* AlTi in P-6m2, no. 187, (11-20)-plane biaxial strain: +0.8%: EAM (force field) lowest optical phonon at the zone centre (negative if imaginary) 79.28 cm⁻¹
* Al4Cu3Ag2Ni3 in P3m1, no. 156: MACE-MPA-0 (machine-learned potential) lowest optical phonon at the zone centre (negative if imaginary) 58.35 cm⁻¹
* MnSi2 in I4/mcm, no. 140: CHGNet 0.3.0 (machine-learned potential) lowest optical phonon at the zone centre (negative if imaginary) -77.89 cm⁻¹
* LaGe2 in P6/mmm, no. 191: GGA-PBEsol lowest optical phonon at the zone centre (negative if imaginary) 26.01 cm⁻¹